Simulation summary

Compound & Space group & Functional & Remark & Directional harmonic mean hole mass ⟨1/m$_{h}$*⟩⁻¹ [m_e] \\
\hline
ordered Mg$_{0.5}$Hg$_{0.5}$S & R3m & GLLB-SC & - & 0.409 \\
Al$_{2}$Li$_{2}$Se$_{3}$Te & C2 & mBJ & doubtful & 0.781 \\